DFT results

Within r²SCAN, a neutral Ge antisite on the Ti site (4-fold site) in Ti3Ge2 (P4/mbm, #127) (30-site supercell) is found to have a mean radial shift ⟨Δr⟩ of the defect's first neighbours (negative if inward) of 0.077 angstrom and a maximum change in position of a host atom of 0.077 angstrom.
A (110) film of Ir4Rh4Ni (about 11 Å thick (on the ordered crystal's own axes), with Pt for the outermost Ir) was studied in PBEsol, where its vacuum work function equals 5.34 eV.